With LDA, we obtain for HfZrSn2S4Se4 [C2/m] (remark: doubtful: it includes the strain energy of another functional's geometry) an enthalpy of mixing ΔH_mix from the P2/m end members HfSnS2Se2 and ZrSnS2Se2 of 0.176 meV per atom.